Benchmark for SrPt2Sb2 (P4/nmm)

Lattice constant c
- calculated, r2SCAN: 10.51 Å
- lab: 10.565 Å (CaBe2Ge2 type)

Lattice constant a
- calculated, r2SCAN: 4.72 Å
- lab: 4.603 Å (CaBe2Ge2 type, earlier literature report of tetragonal cell)